Computed values

1. L12 AgCu3, using the PdCu3 cell parameters: HSE12s longitudinal speed of sound in a polycrystal 4.617 km/s, transverse speed of sound in a polycrystal 2.246 km/s, elastic Debye temperature 320.4 K